Task: estimate the r2SCAN+U shifted to the HSE06 gap result for ScCeSrO4 [Cmc2_1].
Answer: refractive index at 589 nm (along a) 1.92, refractive index at 589 nm (along b) 1.97 and refractive index at 589 nm (along c) 1.96

Task: estimate the HSE06 result for Pt3SrGe2 [C2/m].
Answer: computed band gap 0.00 eV

Task: estimate the r2SCAN result for InZn3Sc2 [Fmmm] (remark: metallic, and in good metals electrons carry most of the heat).
Answer: bulk over shear modulus 1.48, longitudinal sound speed 5.09 km/s, transverse sound speed 3.03 km/s, mean sound speed 3.36 km/s, Debye temperature 378 K and minimum lattice thermal conductivity 0.89 W/(m K)

Q: What does r2SCAN give for IrCo2Zr3 [Cmmm]?
A: The interband ε2 (3 eV) is 18 and the interband ε2 (5 eV) is 13.

Task: estimate the r2SCAN+U result for MnCd2CeO6 [P2_1/c].
Answer: electron density of states mass 11 m_e, effective density of conduction states at 300 K 9.5e+20 per cm³, distance to the next conduction band of its spin 0.00 eV, hole mass 2.3 m_e, hole density of states mass 2.5 m_e and effective density of valence states at 300 K 1e+20 per cm³

Task: estimate the r2SCAN result for Ta2MnB2 [P4/mbm].
Answer: electrons per atom (filled shells, Ta 5d) 3.9, band centre from the Fermi level (filled shells, Ta 5d) -3.52 eV, electrons per atom (filled shells, Mn 3d) 5.8, band centre from the Fermi level (filled shells, Mn 3d) -2.16 eV, electrons per atom (filled shells, B 2p) 2.6 and band centre from the Fermi level (filled shells, B 2p) -4.26 eV

Q: What does r2SCAN+U give for MnTa3P6O24 [P1]?
A: The other spins edge below the valence band top is 1.08 eV and the other spins edge above the conduction band bottom is 1.74 eV.

Q: What does r2SCAN+rVV10 shifted to the HSE06 gap give for SrRbBrCl2 [P4/mbm]?
A: The refractive index at 589 nm (across c) is 1.64 and the refractive index at 589 nm (along c) is 1.66.

Q: What does r2SCAN+rVV10 give for KRh2Se4 [P2/m]?
A: The mean interband ε2 from 800 to 2500 nm is 4.6.

Task: estimate the r2SCAN result for IrRhV2 [Amm2] (remark: metallic, and in good metals electrons carry most of the heat).
Answer: bulk over shear modulus 2.18, longitudinal sound speed 5.77 km/s, transverse sound speed 3.08 km/s, mean sound speed 3.44 km/s, Debye temperature 430 K and minimum lattice thermal conductivity 1.2 W/(m K)

Q: What does r2SCAN give for TiZrSc [P-3m1]?
A: The nearest neighbours (Ti–Ti) is 2.84 Å, the nearest neighbours (Zr–Ti) is 3.01 Å and the nearest neighbours (Sc–Sc) is 3.16 Å.

Task: estimate the r2SCAN+U result for SnCu3O4 [I-42m].
Answer: magnetic moment 0.13 μB/atom

Task: estimate the r2SCAN result for InZn7 [Fm-3m].
Answer: volume 15.8 Å³/atom

Q: What does r2SCAN give for Sn2RhMg6 [P-62m]?
A: The interband ε2 (0.5 eV) is 50, the interband ε2 (0.75 eV) is 32, the interband ε2 (1 eV) is 20, the interband ε2 (1.25 eV) is 17, the interband ε2 (1.5 eV) is 23 and the interband ε2 (2 eV) is 33.

Q: What does r2SCAN give for PtMnMgO6 [P-31c]?
A: The nearest neighbours (Mn–O) is 1.90 Å, the nearest neighbours (Pt–O) is 1.97 Å and the nearest neighbours (Mg–O) is 1.99 Å.

Q: What does r2SCAN give for La2NiAs2 [P63/mmc]?
A: The plasma frequency is 1.33 eV, the rms Fermi velocity is 2.94 ×10⁵ m/s, the resistivity times mean free path is 84.9 ×10⁻¹⁶ Ω m², the lowest plasma frequency is 1.06 eV, the highest plasma frequency is 1.45 eV and the resistivity times mean free path along best axis is 73.3 ×10⁻¹⁶ Ω m².

Task: estimate the r2SCAN+rVV10 result for BiRaLiSe3 [P2_1/m].
Answer: volume 29.4 Å³/atom

Task: estimate the HSE06 result for V2OF8 [P2/c].
Answer: computed band gap 4.04 eV

Q: What does r2SCAN give for IrRh5Zr6 [Immm]?
A: The states at the Fermi level is 0.80 per eV per atom.

Task: estimate the r2SCAN result for Ru5CoV6 [Immm].
Answer: magnetic moment 0.49 μB/atom

Task: estimate the r2SCAN result for Ga2Zn2Ca2Sr [R-3m] (remark: metallic, and in good metals electrons carry most of the heat).
Answer: electronic thermal conductivity by Wiedemann Franz at 300 K 17 W/(m K), bulk over shear modulus 1.32, longitudinal sound speed 4.11 km/s, transverse sound speed 2.52 km/s, mean sound speed 2.79 km/s, Debye temperature 282 K and minimum lattice thermal conductivity 0.59 W/(m K)

Task: estimate the r2SCAN+rVV10 result for K3SrCd2Cl9 [P-3m1].
Answer: mean Bader basin volume (K) 24.2 Å³, mean Bader basin volume (Sr) 18.1 Å³, mean Bader basin volume (Cd) 15.2 Å³ and mean Bader basin volume (Cl) 34.5 Å³

Task: estimate the r2SCAN+rVV10 result for PaCa2Rb3Te6 [C2/m].
Answer: nearest neighbours (Pa–Te) 3.02 Å, nearest neighbours (Ca–Te) 3.19 Å and nearest neighbours (Rb–Te) 3.59 Å

Q: What does r2SCAN give for ZrMgN2 [I4_1/amd]?
A: The bulk modulus is 198 GPa.